Computed values

When Fe3Mn in #123 (+2% biaxial strain parallel to (110), zero out-of-plane strain) is calculated with rSCAN, the magnetization M is 2.83 Bohr magnetons per atom.
When SnMn2Si in #187 is calculated with DFT (LDA), the magnetization M is 0.81 Bohr magnetons per atom.